{"compound": "a-SiO2 with a surface OH coverage of 4.1 per nm²", "system": "reaction [C5H13O2Si]* + Mo(PhEt)2 → [C5H13O2Si]Mo(PhEt)* + PhEt (Mo(PhEt)2 = bis(ethylbenzene)molybdenum) at a full inhibitor layer of trimethoxy(propyl)silane (bound by Si(nPr)(OMe)3 + H* → SiC5H13O2* + CH4O; 2.8 per nm²), supercell area of 1.45 nm²", "method": "HSE06-D3(BJ)//r²SCAN+rVV10", "remark": "not checked against measurements; one patch of a glass that a learned potential made; the slab has a lower form", "reaction energy (from the separated reactants to the separated products) [eV]": 1.92}
{"compound": "Ta(NH2)F* → Ta(NH2)* + F* on the N-terminated ε-TaN(10-11) surface", "method": "rev-vdW-DF2", "remark": "this method puts whole depositions too far uphill", "reaction energy (each species adsorbed separately) [eV]": 0.39}
{"compound": "H-transfer step from adsorbed CHC(C)O to the Ru(10-15) surface, CHC(C)O* → CC(C)O* + H*", "method": "RPBE//rev-vdW-DF2", "remark": "not checked against measurements", "reaction energy (each species adsorbed separately) [eV]": 0.03}
{"compound": "splitting of cyclo[CH(SiCl2)CHCHCHCH]* into cyclopentadienyl* and SiCl2* on C54-type TiSi2(111) with Si termination", "method": "rev-vdW-DF2", "remark": "not checked against measurements; the surface itself rearranges", "reaction energy (each species adsorbed separately) [eV]": -0.09}
{"compound": "reaction WCl6* + B* → WCl5* + BCl* on the W(110) surface", "method": "rev-vdW-DF2", "remark": "this method puts whole depositions too far uphill", "reaction energy (each species adsorbed separately) [eV]": -3.40}
{"compound": "the reaction cyclo[C(CCH2)CCHCHCH]* → cyclo[C(CCH)CCHCHCH]* + H* on Ni/Si-terminated NiSi(111)", "method": "rev-vdW-DF2", "remark": "not checked against measurements", "reaction energy (each species adsorbed separately) [eV]": -0.30}
{"compound": "reaction NO* → N* + O* on Mo/Si-terminated tetragonal MoSi2(110)", "method": "optB88-vdW//rev-vdW-DF2", "remark": "not checked against measurements", "reaction energy (each species adsorbed separately) [eV]": -2.62}
{"compound": "decomposition of the AlH adsorbate to Al and H adatoms on iridium (111)", "method": "optB88-vdW//rev-vdW-DF2", "remark": "this method puts whole depositions too far uphill", "reaction energy (each species adsorbed separately) [eV]": 0.03}
{"compound": "the reaction AlH(CH2CHCH2)* → AlH* + CH2CHCH2* on Al/Co-terminated CoAl(110)", "method": "RPBE//rev-vdW-DF2", "remark": "this method puts whole depositions too far uphill", "reaction energy (each species adsorbed separately) [eV]": -0.18}
{"compound": "the reaction Ti(N(CH3)2)3(Cp)* → Ti(CH3NCH2)(N(CH3)2)2(Cp)* + H* on Al-terminated γ-TiAl(110)", "method": "optB88-vdW//rev-vdW-DF2", "remark": "this method puts whole depositions too far uphill", "reaction energy (each species adsorbed separately) [eV]": -0.19}
{"compound": "H-covered Si(001)-2×1", "system": "reaction H* + H* → H2(g) (recombinative desorption) at the two atoms of one dimer (Ge-H and Ge-H), surface supercell of 2.36 nm²", "method": "rev-vdW-DF2//r²SCAN+rVV10", "remark": "not checked against measurements", "reaction energy (to the separated products) [eV]": 1.17, "reaction energy (to the adsorbed products, before desorption) [eV]": 1.10, "desorption energy of the gaseous product [eV]": 0.07}
{"compound": "reaction cyclo[CH2CHCHCHCHCH]* → C6H6* + H* on Si-terminated Mo3Si(110)", "method": "optB88-vdW//rev-vdW-DF2", "remark": "not checked against measurements", "reaction energy (each species adsorbed separately) [eV]": 0.24}
{"compound": "decomposition of adsorbed CH2C(O)O to adsorbed CH2 and adsorbed CO2 on the Cu(111) surface", "method": "r²SCAN+rVV10//rev-vdW-DF2", "remark": "not checked against measurements", "reaction energy (each species adsorbed separately) [eV]": 0.83}
{"compound": "the reaction CH3CH* → CH2CH* + H* on Al-terminated RuAl(100)", "method": "RPBE//rev-vdW-DF2", "remark": "not checked against measurements", "reaction energy (each species adsorbed separately) [eV]": 0.13}
{"compound": "the reaction Ti(NH3)Br* → Ti(NH3)* + Br* on N/Ti-terminated TiN(100)", "method": "r²SCAN+rVV10//rev-vdW-DF2", "remark": "this method puts whole depositions too far uphill", "reaction energy (each species adsorbed separately) [eV]": 1.28}
{"compound": "H-transfer step from adsorbed CH3CHC(O)CCHC to the Mo(110) surface, CH3CHC(O)CCHC* → CH2CHC(O)CCHC* + H*", "method": "r²SCAN+rVV10//rev-vdW-DF2", "remark": "not checked against measurements", "reaction energy (each species adsorbed separately) [eV]": -0.71}
{"compound": "the reaction CHCHC(CHC)CHC* + O* → CCHC(CHC)CHC* + OH* on Co(0001)", "method": "rev-vdW-DF2", "remark": "not checked against measurements", "reaction energy (each species adsorbed separately) [eV]": 0.33}
{"compound": "a-TiO2 with a surface OH coverage of 4.1 per nm²", "system": "reaction Si(nPr)(OMe)3 → Si(nPr)(OMe)2* + OMe* (Si(nPr)(OMe)3 = trimethoxy(propyl)silane), supercell area of 1.46 nm²", "method": "HSE06-D3(BJ)//r²SCAN+rVV10", "remark": "not checked against measurements; one patch of a glass that a learned potential made", "reaction energy (from the separated reactants to the adsorbed products) [eV]": -1.63}
{"compound": "amorphous Si3N4 with 4.3 NH2 and 4.3 NH per 100 Å² of surface", "system": "reaction N-H* + HfCl4 → N-HfCl3* + HCl at a full inhibitor layer of benzotriazole (bound by benzotriazole + NH2* → C6H4N3* + NH3; 3.4 per nm²), supercell area of 1.16 nm²", "method": "r²SCAN+rVV10", "remark": "not checked against measurements; its edge-sharing tetrahedra may be unusually reactive; one patch of a glass that a learned potential made; the slab has a lower form", "reaction energy (from the separated reactants to the separated products) [eV]": 0.50}
{"compound": "dissociation of adsorbed CHNH2 into adsorbed CHNH and H on the Al/Rh-terminated RhAl(110) surface", "method": "r²SCAN+rVV10//rev-vdW-DF2", "remark": "not checked against measurements", "reaction energy (each species adsorbed separately) [eV]": -0.51}
{"compound": "dissociation of SiClOCH(CH2N(CH3)2)(CH3)* into dmap* and SiCl* on the Si-terminated NiSi2(111) surface", "system": "dmap: 1-dimethylamino-2-propoxide", "method": "optB88-vdW//rev-vdW-DF2", "remark": "not checked against measurements", "reaction energy (each species adsorbed separately) [eV]": -0.23}
{"compound": "surface decomposition of SiBrI3* to SiI3* + Br* on the Si termination of tetragonal-phase WSi2(112)", "method": "rev-vdW-DF2", "remark": "not checked against measurements; an adsorbate has partly split", "reaction energy (each species adsorbed separately) [eV]": -0.34}
{"compound": "hydroxylated m-ZrO2(-111) slab carrying 4.5 bridging OH per nm²", "system": "reaction SiMe2(NMe2)2 → SiMe2(NMe2)* + NMe2* (SiMe2(NMe2)2 = bis(dimethylamino)dimethylsilane), supercell area of 1.33 nm²", "method": "ωB97M-V//r²SCAN+rVV10", "remark": "not checked against measurements", "reaction energy (from the separated reactants to the adsorbed products, with the surface annealed) [eV]": -1.32}
{"compound": "amorphous Al2O3 with 7.2 OH per nm²", "system": "reaction O-H* + MoO2Cl2 → O-MoO2Cl* + HCl at a full inhibitor layer of butanoic acid (bound by nPrCOOH + OH* → C4H7O2* + H2O; 4.5 per nm²), 1.11 nm² cell", "method": "HSE06-D3(BJ)//r²SCAN+rVV10", "remark": "not checked against measurements; one patch of a glass that a learned potential made; the slab has a lower form", "reaction energy (from the separated reactants to the separated products) [eV]": 1.38}